Computed values

SevenNet-0 (machine-learned potential) run on trigonal Nb₆CN₂ [P312] finished: elastic modulus C44 = 73.43 GPa, polycrystalline Poisson's ratio ν (Hill average) = 0.381, longitudinal wave velocity of the polycrystalline aggregate = 6.774 km s⁻¹, transverse acoustic velocity vT in polycrystalline form = 2.974 km s⁻¹, θD from the mean sound velocity = 414.9 K
PET-OMat-S (machine-learned potential) run on trigonal SnSi₃C₄ [P3m1] finished: elastic modulus C44 = 122.7 GPa
PET-MAD-S 1.6 (machine-learned potential) run on trigonal Ga₃PAs₂ [P3m1], lattice parameters set to In₃PAs₂ values finished: elastic modulus C44 = 30.29 GPa, polycrystalline Poisson's ratio ν (Hill average) = 0.050, longitudinal wave velocity of the polycrystalline aggregate = 4.141 km s⁻¹, transverse acoustic velocity vT in polycrystalline form = 2.850 km s⁻¹, θD from the mean sound velocity = 306.0 K
GFN1-xTB (tight binding) run on wurtzite AlP [P6₃mc] finished: elastic modulus C44 = 30.42 GPa, polycrystalline Poisson's ratio ν (Hill average) = 0.271, empirically estimated Vickers hardness = 5.563 GPa, longitudinal wave velocity of the polycrystalline aggregate = 7.236 km s⁻¹, transverse acoustic velocity vT in polycrystalline form = 4.058 km s⁻¹, θD from the mean sound velocity = 483.5 K; vs experimental value: AlP (F-43m): microindentation hardness = 5.5 GPa, Debye temperature = 687 K (300 K)
PBE run on tetragonal Hf₂Si₂SeS [P4mm] (remark: doubtful) finished: elastic modulus C44 = 88.28 GPa, polycrystalline Poisson's ratio ν (Hill average) = 0.223, longitudinal wave velocity of the polycrystalline aggregate = 5.074 km s⁻¹, transverse acoustic velocity vT in polycrystalline form = 3.031 km s⁻¹, θD from the mean sound velocity = 383.7 K
PBE+D3(BJ) run on trigonal In₄Te₂SeS [P3m1] finished: elastic modulus C44 = 8.63 GPa
SevenNet-l3i5 (machine-learned potential) run on tetragonal Ta₄C₅ [I4/m] finished: elastic modulus C44 = 129.9 GPa
SevenNet-0+D3(BJ) (machine-learned potential) run on trigonal Al₄TeSeS₂ [P3m1] finished: elastic modulus C44 = 6.64 GPa, polycrystalline Poisson's ratio ν (Hill average) = 0.299
PET-OMat-S (machine-learned potential) run on Tl [P63/mmc] finished: elastic modulus C44 = 2.30 GPa, polycrystalline Poisson's ratio ν (Hill average) = 0.457, longitudinal wave velocity of the polycrystalline aggregate = 1.707 km s⁻¹, transverse acoustic velocity vT in polycrystalline form = 0.481 km s⁻¹, θD from the mean sound velocity = 51.73 K; vs experimental value: C44 = 7.26 GPa (single crystal, 300 K), Poisson's ratio = 0.46 (hcp), longitudinal speed of sound = 1630 m/s (hcp), transverse speed of sound = 480 m/s, Debye temperature = 90 K
PET-OMAD-S (machine-learned potential) run on trigonal ScIn₃Al₂N₆ [P3m1] finished: elastic modulus C44 = 51.05 GPa, polycrystalline Poisson's ratio ν (Hill average) = 0.327, longitudinal wave velocity of the polycrystalline aggregate = 6.537 km s⁻¹, transverse acoustic velocity vT in polycrystalline form = 3.317 km s⁻¹, θD from the mean sound velocity = 464.1 K
PET-OMAD-S (machine-learned potential) run on rhombohedral Sn₃Ge₃N₈ [R3] finished: elastic modulus C44 = 50.24 GPa, polycrystalline Poisson's ratio ν (Hill average) = 0.322, empirically estimated Vickers hardness = 7.846 GPa, longitudinal wave velocity of the polycrystalline aggregate = 5.640 km s⁻¹, transverse acoustic velocity vT in polycrystalline form = 2.889 km s⁻¹, θD from the mean sound velocity = 409.0 K
SevenNet-l3i5+D3(BJ) (machine-learned potential) run on KYF2I2 [R3m] finished: elastic modulus C44 = 11.25 GPa, polycrystalline Poisson's ratio ν (Hill average) = 0.327
GFN1-xTB (tight binding) run on Ge3C [P3m1] finished: elastic modulus C44 = 34.13 GPa, polycrystalline Poisson's ratio ν (Hill average) = 0.351, empirically estimated Vickers hardness = 4.742 GPa, longitudinal wave velocity of the polycrystalline aggregate = 5.155 km s⁻¹, transverse acoustic velocity vT in polycrystalline form = 2.471 km s⁻¹, θD from the mean sound velocity = 312.5 K
PET-OMat-S (machine-learned potential) run on tetragonal TiNbC₂ [P4/mmm] finished: elastic modulus C44 = 146.9 GPa, polycrystalline Poisson's ratio ν (Hill average) = 0.234, longitudinal wave velocity of the polycrystalline aggregate = 8.899 km s⁻¹, transverse acoustic velocity vT in polycrystalline form = 5.243 km s⁻¹, θD from the mean sound velocity = 781.2 K
EAM (force field) run on hexagonal Mg₂Pd [P6₂22] (remark: doubtful: it relaxed to a cell whose proportions differ from the given one's by over 8%) finished: elastic modulus C44 = 5.28 GPa, polycrystalline Poisson's ratio ν (Hill average) = 0.407, longitudinal wave velocity of the polycrystalline aggregate = 4.260 km s⁻¹, transverse acoustic velocity vT in polycrystalline form = 1.690 km s⁻¹, θD from the mean sound velocity = 208.4 K
MACE-MPA-0+D3(BJ) (machine-learned potential) run on rhombohedral Sc₂InAlO₆ [R3] finished: elastic modulus C44 = 84.86 GPa, polycrystalline Poisson's ratio ν (Hill average) = 0.299, longitudinal wave velocity of the polycrystalline aggregate = 7.796 km s⁻¹, transverse acoustic velocity vT in polycrystalline form = 4.172 km s⁻¹, θD from the mean sound velocity = 620.5 K